Relaxed structures from a DFT study of these cases:
- a 2-atom Mn cluster on Ti(0001)
- a single Mn adatom on Ti(0001)
- a 3-atom Mn cluster on Ti(0001)
- a 4-atom Mn cluster on Ti(0001)
- a 5-atom Mn cluster on Ti(0001)
- a 6-atom Mn cluster on Ti(0001)

They can include metastable forms and reference structures, such as a clean host or a free molecule. Learned potentials proposed many of the starting structures, and made any amorphous part.

A slab (MnTi64, net moment 12.9 μB), relaxed in PBEsol with the first 32 atoms held:
65
Lattice="11.6044 0 0 5.8022 10.0497 0 0 0 25.1666" pbc="T T F"
Ti 0 0 1.982
Ti 2.901 0 1.982
Ti 5.802 0 1.982
Ti 8.703 0 1.982
Ti 1.45 2.512 1.982
Ti 4.352 2.512 1.982
Ti 7.253 2.512 1.982
Ti 10.154 2.512 1.982
Ti 2.901 5.025 1.982
Ti 5.802 5.025 1.982
Ti 8.703 5.025 1.982
Ti 11.604 5.025 1.982
Ti 4.352 7.537 1.982
Ti 7.253 7.537 1.982
Ti 10.154 7.537 1.982
Ti 13.055 7.537 1.982
Ti 2.901 1.675 4.273
Ti 5.802 1.675 4.273
Ti 8.703 1.675 4.273
Ti 11.604 1.675 4.273
Ti 4.352 4.187 4.273
Ti 7.253 4.187 4.273
Ti 10.154 4.187 4.273
Ti 13.055 4.187 4.273
Ti 5.802 6.7 4.273
Ti 8.703 6.7 4.273
Ti 11.604 6.7 4.273
Ti 14.506 6.7 4.273
Ti 7.253 9.212 4.273
Ti 10.154 9.212 4.273
Ti 13.055 9.212 4.273
Ti 15.956 9.212 4.273
Ti 11.633 4.992 6.538
Ti 10.143 7.579 6.53
Ti 0.066 0.042 6.627
Ti 8.635 0.043 6.625
Ti 8.673 5.002 6.553
Ti 4.357 7.457 6.624
Ti 10.153 2.422 6.687
Ti 4.351 2.511 6.657
Ti 7.278 2.568 6.694
Ti 13.031 2.568 6.699
Ti 5.866 5.024 6.696
Ti 14.432 5.023 6.702
Ti 7.169 7.583 6.685
Ti 13.15 7.59 6.68
Ti 8.747 9.997 6.703
Ti 11.568 9.982 6.703
Ti 10.159 4.252 8.71
Ti 8.756 6.678 8.695
Ti 11.566 6.68 8.665
Ti 15.956 9.211 8.668
Ti 2.892 1.67 8.788
Ti 5.812 1.663 8.782
Ti 4.351 4.2 8.784
Ti 8.65 1.633 8.863
Ti 11.657 1.634 8.865
Ti 7.354 4.246 8.895
Ti 12.937 4.258 8.905
Ti 5.737 6.678 8.87
Ti 14.583 6.681 8.87
Ti 10.158 9.062 8.911
Ti 7.24 9.284 8.863
Ti 13.078 9.284 8.874
Mn 10.206 5.927 10.209

A slab (MnTi64, net moment 12.9 μB), relaxed in PBEsol with the first 32 atoms held:
65
Lattice="11.6044 0 0 5.8022 10.0497 0 0 0 25.1666" pbc="T T F"
Ti 0 0 1.982
Ti 2.901 0 1.982
Ti 5.802 0 1.982
Ti 8.703 0 1.982
Ti 1.45 2.512 1.982
Ti 4.352 2.512 1.982
Ti 7.253 2.512 1.982
Ti 10.154 2.512 1.982
Ti 2.901 5.025 1.982
Ti 5.802 5.025 1.982
Ti 8.703 5.025 1.982
Ti 11.604 5.025 1.982
Ti 4.352 7.537 1.982
Ti 7.253 7.537 1.982
Ti 10.154 7.537 1.982
Ti 13.055 7.537 1.982
Ti 2.901 1.675 4.273
Ti 5.802 1.675 4.273
Ti 8.703 1.675 4.273
Ti 11.604 1.675 4.273
Ti 4.352 4.187 4.273
Ti 7.253 4.187 4.273
Ti 10.154 4.187 4.273
Ti 13.055 4.187 4.273
Ti 5.802 6.7 4.273
Ti 8.703 6.7 4.273
Ti 11.604 6.7 4.273
Ti 14.506 6.7 4.273
Ti 7.253 9.212 4.273
Ti 10.154 9.212 4.273
Ti 13.055 9.212 4.273
Ti 15.956 9.212 4.273
Ti 11.615 0.037 6.542
Ti 7.29 7.526 6.542
Ti 15.916 7.513 6.533
Ti 4.282 2.549 6.627
Ti 7.322 2.552 6.625
Ti 11.601 9.971 6.628
Ti 2.982 0.045 6.688
Ti 8.618 0.053 6.681
Ti 10.188 2.451 6.701
Ti 13.018 2.462 6.699
Ti 5.806 4.924 6.681
Ti 11.602 5.023 6.656
Ti 8.669 5.084 6.7
Ti 14.533 5.087 6.702
Ti 10.092 7.532 6.699
Ti 13.123 7.53 6.702
Ti 5.8 1.675 8.671
Ti 5.801 6.752 8.68
Ti 7.201 9.182 8.706
Ti 16 9.185 8.678
Ti 10.141 4.18 8.783
Ti 13.061 4.182 8.786
Ti 11.603 6.709 8.786
Ti 11.604 1.541 8.903
Ti 2.912 1.744 8.866
Ti 8.683 1.742 8.871
Ti 4.299 4.14 8.866
Ti 7.302 4.137 8.87
Ti 8.59 6.765 8.901
Ti 14.629 6.771 8.91
Ti 10.22 9.187 8.868
Ti 12.988 9.192 8.866
Mn 5.761 8.353 10.206

A slab (MnTi64, net moment 7.6 μB), relaxed in r2SCAN+rVV10 with the first 32 atoms held:
65
Lattice="11.712 0 0 5.856 10.1429 0 0 0 25.4" pbc="T T F"
Ti 0 0 2
Ti 2.928 0 2
Ti 5.856 0 2
Ti 8.784 0 2
Ti 1.464 2.535 2
Ti 4.392 2.535 2
Ti 7.32 2.535 2
Ti 10.248 2.535 2
Ti 2.928 5.072 2
Ti 5.856 5.072 2
Ti 8.784 5.072 2
Ti 11.712 5.072 2
Ti 4.392 7.607 2
Ti 7.32 7.607 2
Ti 10.248 7.607 2
Ti 13.176 7.607 2
Ti 2.928 1.691 4.313
Ti 5.856 1.691 4.313
Ti 8.784 1.691 4.313
Ti 11.712 1.691 4.313
Ti 4.392 4.226 4.313
Ti 7.32 4.226 4.313
Ti 10.248 4.226 4.313
Ti 13.176 4.226 4.313
Ti 5.856 6.762 4.313
Ti 8.784 6.762 4.313
Ti 11.712 6.762 4.313
Ti 14.64 6.762 4.313
Ti 7.32 9.297 4.313
Ti 10.248 9.297 4.313
Ti 13.176 9.297 4.313
Ti 16.104 9.297 4.313
Ti 0.055 0.019 6.74
Ti 8.717 0.033 6.736
Ti 5.852 4.998 6.736
Ti 7.362 7.644 6.742
Ti 16.093 7.6 6.672
Ti 4.36 2.538 6.788
Ti 7.337 2.546 6.785
Ti 10.24 2.49 6.796
Ti 13.166 2.567 6.793
Ti 8.741 5.086 6.796
Ti 11.71 5.07 6.775
Ti 14.654 5.106 6.81
Ti 10.27 7.583 6.793
Ti 13.214 7.603 6.81
Ti 8.776 10.138 6.812
Ti 11.698 10.114 6.789
Ti 5.887 6.728 8.807
Ti 16.09 9.341 8.804
Ti 5.845 1.684 8.946
Ti 10.245 4.224 8.949
Ti 2.893 1.683 8.993
Ti 8.774 1.682 9.007
Ti 11.724 1.674 9.011
Ti 4.396 4.244 9.017
Ti 7.307 4.222 9.007
Ti 13.196 4.264 8.989
Ti 8.776 6.78 9.01
Ti 11.755 6.761 8.989
Ti 14.768 6.836 9.043
Ti 10.225 9.271 8.994
Ti 13.194 9.292 9.018
Ti 7.231 9.246 9.064
Mn 5.12 8.042 10.906

A slab (MnTi64, net moment 7.7 μB), relaxed in RPBE with the first 32 atoms held:
65
Lattice="11.8676 0 0 5.9338 10.2777 0 0 0 25.7376" pbc="T T F"
Ti 0 0 2.027
Ti 2.967 0 2.027
Ti 5.934 0 2.027
Ti 8.9 0 2.027
Ti 1.483 2.569 2.027
Ti 4.451 2.569 2.027
Ti 7.418 2.569 2.027
Ti 10.384 2.569 2.027
Ti 2.967 5.139 2.027
Ti 5.934 5.139 2.027
Ti 8.9 5.139 2.027
Ti 11.867 5.139 2.027
Ti 4.451 7.708 2.027
Ti 7.418 7.708 2.027
Ti 10.384 7.708 2.027
Ti 13.351 7.708 2.027
Ti 2.967 1.713 4.37
Ti 5.934 1.713 4.37
Ti 8.9 1.713 4.37
Ti 11.867 1.713 4.37
Ti 4.451 4.282 4.37
Ti 7.418 4.282 4.37
Ti 10.384 4.282 4.37
Ti 13.351 4.282 4.37
Ti 5.934 6.852 4.37
Ti 8.9 6.852 4.37
Ti 11.867 6.852 4.37
Ti 14.835 6.852 4.37
Ti 7.418 9.421 4.37
Ti 10.384 9.421 4.37
Ti 13.351 9.421 4.37
Ti 16.318 9.421 4.37
Ti 16.296 7.699 6.728
Ti 0.052 0.021 6.785
Ti 8.828 0.048 6.784
Ti 10.382 2.518 6.845
Ti 4.407 2.577 6.831
Ti 7.451 2.588 6.816
Ti 13.338 2.588 6.837
Ti 5.938 5.048 6.782
Ti 11.879 5.146 6.821
Ti 8.854 5.165 6.845
Ti 7.465 7.745 6.782
Ti 10.393 7.687 6.838
Ti 11.853 10.237 6.831
Ti 2.997 5.189 6.866
Ti 13.407 7.708 6.867
Ti 8.893 10.275 6.855
Ti 5.953 6.814 8.878
Ti 16.296 9.455 8.888
Ti 2.939 1.709 9.046
Ti 5.93 1.711 8.984
Ti 10.389 4.287 8.999
Ti 13.365 4.312 9.032
Ti 11.898 6.85 9.033
Ti 10.366 9.4 9.045
Ti 8.885 1.72 9.059
Ti 11.877 1.687 9.065
Ti 4.458 4.279 9.067
Ti 7.415 4.265 9.059
Ti 8.88 6.874 9.067
Ti 14.972 6.93 9.126
Ti 7.324 9.367 9.098
Ti 13.351 9.43 9.066
Mn 5.327 8.197 10.922

A slab (Mn2Ti64, net moment 13.4 μB), relaxed in PBEsol with the first 32 atoms held:
66
Lattice="11.6044 0 0 5.8022 10.0497 0 0 0 25.1666" pbc="T T F"
Ti 0 0 1.982
Ti 2.901 0 1.982
Ti 5.802 0 1.982
Ti 8.703 0 1.982
Ti 1.45 2.512 1.982
Ti 4.352 2.512 1.982
Ti 7.253 2.512 1.982
Ti 10.154 2.512 1.982
Ti 2.901 5.025 1.982
Ti 5.802 5.025 1.982
Ti 8.703 5.025 1.982
Ti 11.604 5.025 1.982
Ti 4.352 7.537 1.982
Ti 7.253 7.537 1.982
Ti 10.154 7.537 1.982
Ti 13.055 7.537 1.982
Ti 2.901 1.675 4.273
Ti 5.802 1.675 4.273
Ti 8.703 1.675 4.273
Ti 11.604 1.675 4.273
Ti 4.352 4.187 4.273
Ti 7.253 4.187 4.273
Ti 10.154 4.187 4.273
Ti 13.055 4.187 4.273
Ti 5.802 6.7 4.273
Ti 8.703 6.7 4.273
Ti 11.604 6.7 4.273
Ti 14.506 6.7 4.273
Ti 7.253 9.212 4.273
Ti 10.154 9.212 4.273
Ti 13.055 9.212 4.273
Ti 15.956 9.212 4.273
Ti 10.091 7.506 6.516
Ti 11.629 9.977 6.515
Ti 4.239 2.542 6.612
Ti 7.378 2.584 6.62
Ti 13.13 7.59 6.595
Ti 5.796 9.996 6.634
Ti 2.865 0.071 6.666
Ti 8.642 0.05 6.721
Ti 10.144 2.433 6.651
Ti 1.474 2.479 6.668
Ti 5.809 4.947 6.698
Ti 11.621 4.909 6.656
Ti 8.701 5.109 6.691
Ti 14.469 5.11 6.695
Ti 7.333 7.535 6.72
Ti 15.929 7.503 6.686
Ti 5.806 1.688 8.559
Ti 11.603 6.727 8.652
Ti 10.133 9.16 8.72
Ti 11.61 1.648 8.768
Ti 10.081 4.115 8.803
Ti 13.125 4.118 8.846
Ti 4.309 4.181 8.837
Ti 5.813 6.701 8.783
Ti 15.96 9.198 8.802
Ti 8.661 1.712 8.927
Ti 7.294 4.211 8.871
Ti 8.842 6.741 8.941
Ti 14.427 6.754 8.904
Ti 7.189 9.215 8.853
Ti 12.911 9.195 8.939
Ti 2.985 1.692 8.955
Mn 11.261 8.141 10.32
Mn 5.453 0.529 10.627

A slab (Mn2Ti64, net moment 13.2 μB), relaxed in PBEsol with the first 32 atoms held:
66
Lattice="11.6044 0 0 5.8022 10.0497 0 0 0 25.1666" pbc="T T F"
Ti 0 0 1.982
Ti 2.901 0 1.982
Ti 5.802 0 1.982
Ti 8.703 0 1.982
Ti 1.45 2.512 1.982
Ti 4.352 2.512 1.982
Ti 7.253 2.512 1.982
Ti 10.154 2.512 1.982
Ti 2.901 5.025 1.982
Ti 5.802 5.025 1.982
Ti 8.703 5.025 1.982
Ti 11.604 5.025 1.982
Ti 4.352 7.537 1.982
Ti 7.253 7.537 1.982
Ti 10.154 7.537 1.982
Ti 13.055 7.537 1.982
Ti 2.901 1.675 4.273
Ti 5.802 1.675 4.273
Ti 8.703 1.675 4.273
Ti 11.604 1.675 4.273
Ti 4.352 4.187 4.273
Ti 7.253 4.187 4.273
Ti 10.154 4.187 4.273
Ti 13.055 4.187 4.273
Ti 5.802 6.7 4.273
Ti 8.703 6.7 4.273
Ti 11.604 6.7 4.273
Ti 14.506 6.7 4.273
Ti 7.253 9.212 4.273
Ti 10.154 9.212 4.273
Ti 13.055 9.212 4.273
Ti 15.956 9.212 4.273
Ti 11.663 4.977 6.509
Ti 10.128 7.47 6.516
Ti 5.907 0.024 6.609
Ti 2.776 0.077 6.62
Ti 8.634 5.085 6.606
Ti 4.358 7.482 6.635
Ti 5.812 9.966 6.648
Ti 4.344 2.437 6.701
Ti 10.129 2.4 6.657
Ti 7.291 2.594 6.698
Ti 13.067 2.597 6.689
Ti 5.827 4.992 6.68
Ti 14.422 5.034 6.723
Ti 7.325 7.584 6.727
Ti 13.109 7.607 6.656
Ti 14.478 10.032 6.667
Ti 10.143 9.23 8.564
Ti 10.159 4.212 8.661
Ti 11.645 6.645 8.692
Ti 11.677 1.605 8.793
Ti 5.844 1.661 8.837
Ti 4.342 4.192 8.783
Ti 5.805 6.688 8.798
Ti 15.945 9.189 8.764
Ti 8.634 1.608 8.856
Ti 2.86 1.702 8.88
Ti 7.321 4.244 8.896
Ti 12.92 4.229 8.942
Ti 14.576 6.709 8.867
Ti 12.966 9.224 8.946
Ti 7.286 9.252 8.921
Ti 8.869 6.69 8.958
Mn 10.575 5.627 10.312
Mn 10.603 8.074 10.604

A slab (Mn2Ti64, net moment 12.9 μB), relaxed in r2SCAN+rVV10 with the first 32 atoms held:
66
Lattice="11.712 0 0 5.856 10.1429 0 0 0 25.4" pbc="T T F"
Ti 0 0 2
Ti 2.928 0 2
Ti 5.856 0 2
Ti 8.784 0 2
Ti 1.464 2.535 2
Ti 4.392 2.535 2
Ti 7.32 2.535 2
Ti 10.248 2.535 2
Ti 2.928 5.072 2
Ti 5.856 5.072 2
Ti 8.784 5.072 2
Ti 11.712 5.072 2
Ti 4.392 7.607 2
Ti 7.32 7.607 2
Ti 10.248 7.607 2
Ti 13.176 7.607 2
Ti 2.928 1.691 4.313
Ti 5.856 1.691 4.313
Ti 8.784 1.691 4.313
Ti 11.712 1.691 4.313
Ti 4.392 4.226 4.313
Ti 7.32 4.226 4.313
Ti 10.248 4.226 4.313
Ti 13.176 4.226 4.313
Ti 5.856 6.762 4.313
Ti 8.784 6.762 4.313
Ti 11.712 6.762 4.313
Ti 14.64 6.762 4.313
Ti 7.32 9.297 4.313
Ti 10.248 9.297 4.313
Ti 13.176 9.297 4.313
Ti 16.104 9.297 4.313
Ti 2.932 0.027 6.738
Ti 4.329 2.573 6.714
Ti 7.381 2.592 6.732
Ti 11.716 4.98 6.72
Ti 10.198 7.605 6.655
Ti 11.708 10.082 6.693
Ti 8.705 0.028 6.841
Ti 1.471 2.52 6.799
Ti 10.232 2.503 6.808
Ti 5.857 5.045 6.8
Ti 8.812 5.104 6.8
Ti 14.597 5.127 6.82
Ti 4.406 7.589 6.795
Ti 7.349 7.596 6.814
Ti 13.24 7.678 6.755
Ti 5.848 10.126 6.794
Ti 5.863 1.727 8.771
Ti 11.737 6.723 8.755
Ti 10.221 9.254 8.913
Ti 3.004 1.658 9.015
Ti 8.741 1.707 9.037
Ti 11.714 1.682 8.986
Ti 4.38 4.216 8.999
Ti 10.259 4.233 9.01
Ti 13.189 4.206 9.005
Ti 7.346 4.26 8.999
Ti 5.874 6.76 8.991
Ti 8.887 6.78 9.019
Ti 14.614 6.811 9.032
Ti 7.351 9.313 9.02
Ti 16.046 9.301 8.976
Ti 13.004 9.314 9.137
Mn 4.966 0.584 10.934
Mn 10.878 7.788 10.935

A slab (Mn2Ti64, net moment 12.8 μB), relaxed in RPBE with the first 32 atoms held:
66
Lattice="11.8676 0 0 5.9338 10.2777 0 0 0 25.7376" pbc="T T F"
Ti 0 0 2.027
Ti 2.967 0 2.027
Ti 5.934 0 2.027
Ti 8.9 0 2.027
Ti 1.483 2.569 2.027
Ti 4.451 2.569 2.027
Ti 7.418 2.569 2.027
Ti 10.384 2.569 2.027
Ti 2.967 5.139 2.027
Ti 5.934 5.139 2.027
Ti 8.9 5.139 2.027
Ti 11.867 5.139 2.027
Ti 4.451 7.708 2.027
Ti 7.418 7.708 2.027
Ti 10.384 7.708 2.027
Ti 13.351 7.708 2.027
Ti 2.967 1.713 4.37
Ti 5.934 1.713 4.37
Ti 8.9 1.713 4.37
Ti 11.867 1.713 4.37
Ti 4.451 4.282 4.37
Ti 7.418 4.282 4.37
Ti 10.384 4.282 4.37
Ti 13.351 4.282 4.37
Ti 5.934 6.852 4.37
Ti 8.9 6.852 4.37
Ti 11.867 6.852 4.37
Ti 14.835 6.852 4.37
Ti 7.418 9.421 4.37
Ti 10.384 9.421 4.37
Ti 13.351 9.421 4.37
Ti 16.318 9.421 4.37
Ti 10.321 7.703 6.712
Ti 11.87 10.198 6.737
Ti 2.945 0.039 6.783
Ti 10.363 2.532 6.841
Ti 1.504 2.554 6.841
Ti 4.379 2.594 6.769
Ti 7.501 2.633 6.777
Ti 11.883 5.033 6.777
Ti 8.931 5.186 6.848
Ti 4.454 7.683 6.838
Ti 13.425 7.783 6.804
Ti 5.925 10.255 6.838
Ti 8.802 0.04 6.892
Ti 5.935 5.103 6.85
Ti 14.795 5.189 6.867
Ti 7.455 7.698 6.879
Ti 5.958 1.739 8.835
Ti 11.887 6.817 8.838
Ti 11.867 1.703 9.024
Ti 5.933 6.843 9.038
Ti 10.336 9.399 8.984
Ti 16.262 9.416 9.02
Ti 3.05 1.684 9.09
Ti 8.873 1.737 9.098
Ti 4.442 4.259 9.057
Ti 7.447 4.322 9.053
Ti 10.393 4.275 9.055
Ti 13.365 4.258 9.061
Ti 9.01 6.881 9.107
Ti 14.809 6.896 9.082
Ti 7.421 9.448 9.07
Ti 13.163 9.432 9.196
Mn 5.078 0.631 10.942
Mn 11.094 7.942 10.972

A slab (Mn3Ti64, net moment 9.2 μB), relaxed in PBEsol with the first 32 atoms held:
67
Lattice="11.6044 0 0 5.8022 10.0497 0 0 0 25.1666" pbc="T T F"
Ti 0 0 1.982
Ti 2.901 0 1.982
Ti 5.802 0 1.982
Ti 8.703 0 1.982
Ti 1.45 2.512 1.982
Ti 4.352 2.512 1.982
Ti 7.253 2.512 1.982
Ti 10.154 2.512 1.982
Ti 2.901 5.025 1.982
Ti 5.802 5.025 1.982
Ti 8.703 5.025 1.982
Ti 11.604 5.025 1.982
Ti 4.352 7.537 1.982
Ti 7.253 7.537 1.982
Ti 10.154 7.537 1.982
Ti 13.055 7.537 1.982
Ti 2.901 1.675 4.273
Ti 5.802 1.675 4.273
Ti 8.703 1.675 4.273
Ti 11.604 1.675 4.273
Ti 4.352 4.187 4.273
Ti 7.253 4.187 4.273
Ti 10.154 4.187 4.273
Ti 13.055 4.187 4.273
Ti 5.802 6.7 4.273
Ti 8.703 6.7 4.273
Ti 11.604 6.7 4.273
Ti 14.506 6.7 4.273
Ti 7.253 9.212 4.273
Ti 10.154 9.212 4.273
Ti 13.055 9.212 4.273
Ti 15.956 9.212 4.273
Ti 2.86 0.086 6.508
Ti 10.103 7.457 6.508
Ti 11.701 10.044 6.508
Ti 11.492 0.024 6.63
Ti 10.157 2.514 6.646
Ti 7.33 2.601 6.631
Ti 11.644 4.918 6.63
Ti 8.632 0.001 6.73
Ti 1.488 2.449 6.732
Ti 4.253 2.495 6.657
Ti 5.779 4.971 6.715
Ti 8.739 5.089 6.73
Ti 14.474 5.073 6.716
Ti 4.41 7.545 6.715
Ti 7.319 7.461 6.657
Ti 13.09 7.633 6.657
Ti 10.155 9.212 8.541
Ti 5.841 1.713 8.666
Ti 11.62 6.647 8.666
Ti 7.199 9.228 8.665
Ti 8.725 1.701 8.852
Ti 11.572 1.68 8.854
Ti 4.319 4.136 8.862
Ti 13.091 4.133 8.869
Ti 7.283 4.248 8.869
Ti 10.166 4.159 8.851
Ti 5.863 6.696 8.861
Ti 14.479 6.755 8.862
Ti 15.89 9.209 8.869
Ti 2.985 1.524 9.022
Ti 8.793 6.848 9.02
Ti 12.883 9.217 9.02
Mn 5.044 0.455 10.499
Mn 10.924 7.965 10.501
Mn 8.686 9.171 10.5

A slab (Mn3Ti64, net moment 11.9 μB), relaxed in PBEsol with the first 32 atoms held:
67
Lattice="11.6044 0 0 5.8022 10.0497 0 0 0 25.1666" pbc="T T F"
Ti 0 0 1.982
Ti 2.901 0 1.982
Ti 5.802 0 1.982
Ti 8.703 0 1.982
Ti 1.45 2.512 1.982
Ti 4.352 2.512 1.982
Ti 7.253 2.512 1.982
Ti 10.154 2.512 1.982
Ti 2.901 5.025 1.982
Ti 5.802 5.025 1.982
Ti 8.703 5.025 1.982
Ti 11.604 5.025 1.982
Ti 4.352 7.537 1.982
Ti 7.253 7.537 1.982
Ti 10.154 7.537 1.982
Ti 13.055 7.537 1.982
Ti 2.901 1.675 4.273
Ti 5.802 1.675 4.273
Ti 8.703 1.675 4.273
Ti 11.604 1.675 4.273
Ti 4.352 4.187 4.273
Ti 7.253 4.187 4.273
Ti 10.154 4.187 4.273
Ti 13.055 4.187 4.273
Ti 5.802 6.7 4.273
Ti 8.703 6.7 4.273
Ti 11.604 6.7 4.273
Ti 14.506 6.7 4.273
Ti 7.253 9.212 4.273
Ti 10.154 9.212 4.273
Ti 13.055 9.212 4.273
Ti 15.956 9.212 4.273
Ti 4.304 2.556 6.515
Ti 2.921 4.97 6.514
Ti 8.747 0.027 6.639
Ti 7.203 2.441 6.648
Ti 12.927 2.437 6.58
Ti 5.738 4.985 6.553
Ti 8.74 5.051 6.58
Ti 15.867 7.537 6.645
Ti 7.295 7.56 6.578
Ti 5.707 0.158 6.75
Ti 10.074 2.564 6.735
Ti 11.505 5.069 6.678
Ti 13.143 7.376 6.748
Ti 10.354 7.652 6.66
Ti 8.692 9.943 6.678
Ti 5.806 9.957 6.737
Ti 2.893 1.759 8.695
Ti 13.13 4.138 8.692
Mn 4.382 4.197 8.656
Ti 7.313 4.231 8.701
Ti 5.869 6.729 8.691
Ti 8.813 6.763 8.713
Ti 13.027 9.194 8.688
Ti 11.554 1.648 8.823
Ti 8.593 1.624 8.854
Ti 10.065 4.24 8.925
Ti 11.659 6.703 8.926
Ti 7.253 9.108 8.925
Ti 15.855 9.143 8.856
Ti 10.183 9.254 8.926
Ti 5.582 2.113 8.977
Ti 14.776 6.29 8.973
Mn 3.23 3.532 10.169
Mn 5.732 4.993 10.467
Ti 7.211 5.85 10.946

A slab (Mn3Ti64, net moment 17 μB), relaxed in r2SCAN+rVV10 with the first 32 atoms held:
67
Lattice="11.712 0 0 5.856 10.1429 0 0 0 25.4" pbc="T T F"
Ti 0 0 2
Ti 2.928 0 2
Ti 5.856 0 2
Ti 8.784 0 2
Ti 1.464 2.535 2
Ti 4.392 2.535 2
Ti 7.32 2.535 2
Ti 10.248 2.535 2
Ti 2.928 5.072 2
Ti 5.856 5.072 2
Ti 8.784 5.072 2
Ti 11.712 5.072 2
Ti 4.392 7.607 2
Ti 7.32 7.607 2
Ti 10.248 7.607 2
Ti 13.176 7.607 2
Ti 2.928 1.691 4.313
Ti 5.856 1.691 4.313
Ti 8.784 1.691 4.313
Ti 11.712 1.691 4.313
Ti 4.392 4.226 4.313
Ti 7.32 4.226 4.313
Ti 10.248 4.226 4.313
Ti 13.176 4.226 4.313
Ti 5.856 6.762 4.313
Ti 8.784 6.762 4.313
Ti 11.712 6.762 4.313
Ti 14.64 6.762 4.313
Ti 7.32 9.297 4.313
Ti 10.248 9.297 4.313
Ti 13.176 9.297 4.313
Ti 16.104 9.297 4.313
Ti 2.97 0.04 6.675
Ti 11.618 0.026 6.727
Ti 4.307 2.556 6.748
Ti 7.389 2.603 6.728
Ti 11.736 4.977 6.727
Ti 7.344 7.522 6.749
Ti 10.191 7.623 6.676
Ti 13.237 7.67 6.748
Ti 11.726 10.085 6.676
Ti 8.707 0.024 6.832
Ti 1.48 2.456 6.831
Ti 10.248 2.535 6.818
Ti 5.838 5.027 6.818
Ti 8.844 5.125 6.832
Ti 14.611 5.108 6.817
Ti 4.44 7.613 6.818
Ti 5.891 1.735 8.764
Ti 11.735 6.709 8.762
Ti 7.263 9.304 8.761
Ti 10.247 9.297 8.92
Ti 8.753 1.708 9.031
Ti 11.713 1.653 9.031
Ti 4.37 4.197 9.02
Ti 10.28 4.244 9.031
Ti 13.203 4.163 9
Ti 7.361 4.281 9.001
Ti 5.893 6.757 9.022
Ti 14.625 6.795 9.02
Ti 16.036 9.305 9.002
Ti 2.991 1.56 9.102
Ti 8.865 6.882 9.104
Ti 13.032 9.307 9.103
Mn 5.199 0.533 10.961
Mn 11.049 7.914 10.961
Mn 8.646 9.312 10.96

A slab (Mn3Ti64, net moment 16.2 μB), relaxed in RPBE with the first 32 atoms held:
67
Lattice="11.8676 0 0 5.9338 10.2777 0 0 0 25.7376" pbc="T T F"
Ti 0 0 2.027
Ti 2.967 0 2.027
Ti 5.934 0 2.027
Ti 8.9 0 2.027
Ti 1.483 2.569 2.027
Ti 4.451 2.569 2.027
Ti 7.418 2.569 2.027
Ti 10.384 2.569 2.027
Ti 2.967 5.139 2.027
Ti 5.934 5.139 2.027
Ti 8.9 5.139 2.027
Ti 11.867 5.139 2.027
Ti 4.451 7.708 2.027
Ti 7.418 7.708 2.027
Ti 10.384 7.708 2.027
Ti 13.351 7.708 2.027
Ti 2.967 1.713 4.37
Ti 5.934 1.713 4.37
Ti 8.9 1.713 4.37
Ti 11.867 1.713 4.37
Ti 4.451 4.282 4.37
Ti 7.418 4.282 4.37
Ti 10.384 4.282 4.37
Ti 13.351 4.282 4.37
Ti 5.934 6.852 4.37
Ti 8.9 6.852 4.37
Ti 11.867 6.852 4.37
Ti 14.835 6.852 4.37
Ti 7.418 9.421 4.37
Ti 10.384 9.421 4.37
Ti 13.351 9.421 4.37
Ti 16.318 9.421 4.37
Ti 2.985 0.057 6.712
Ti 10.324 7.696 6.711
Ti 11.908 10.232 6.712
Ti 11.764 0.032 6.784
Ti 4.353 2.58 6.809
Ti 7.497 2.643 6.784
Ti 10.384 2.569 6.847
Ti 11.892 5.032 6.784
Ti 7.456 7.618 6.81
Ti 13.41 7.786 6.81
Ti 8.818 0.023 6.879
Ti 1.504 2.486 6.879
Ti 5.913 5.096 6.866
Ti 8.963 5.199 6.879
Ti 14.808 5.178 6.865
Ti 4.498 7.711 6.866
Ti 5.974 1.762 8.855
Ti 11.89 6.793 8.855
Ti 7.355 9.431 8.856
Ti 10.384 9.421 8.939
Ti 8.887 1.734 9.08
Ti 11.856 1.69 9.08
Ti 13.383 4.22 9.053
Ti 4.427 4.252 9.073
Ti 7.455 4.34 9.054
Ti 10.41 4.283 9.08
Ti 5.971 6.847 9.074
Ti 14.82 6.885 9.073
Ti 16.248 9.425 9.054
Ti 3.04 1.574 9.189
Ti 8.985 6.984 9.19
Ti 13.194 9.427 9.189
Mn 5.23 0.519 10.946
Mn 11.186 8.057 10.944
Mn 8.804 9.409 10.947
